Crystal  Space group  Theory  net spin moment [μ_B/atom]
TlGeTe2  No. 14  r2SCAN+rVV10  0.00
Al4SeS5  No. 5  HSE06 hybrid DFT  0.00
LiAlSi2P4  No. 82  HSE06 hybrid DFT  0.00
Cd3InS4  No. 121  GGA-PBEsol  0.00